- B₂NP (Amm2): PBE+D3(BJ) longest distance from P to its first shell of neighbours 2.012 Å